According to r²SCAN+rVV10, triclinic C20H17F5N2O2 (P1) has an effective mass of electrons at an angle of 2° to [110] of 0.95 m₀, an effective mass of electrons at an angle of 6° to [1−10] of 1.1 m₀ and an out-of-plane (⊥ ab) electron effective mass m* of 5.9 m₀.